Calculated properties

## ZnCoFe₂N (P4/mmm)
r2SCAN results
unscreened Drude plasma energy: 3.67 eV
lowest unscreened intraband plasma energy over electric-field directions: 3.25 eV
first (lowest) plasmon energy: 14.58 eV
solar absorptance of an opaque sample: 49 %
daylight transmittance of a 10 nm film: 28 %
spectral width of the hyperbolic regime: 0.00 eV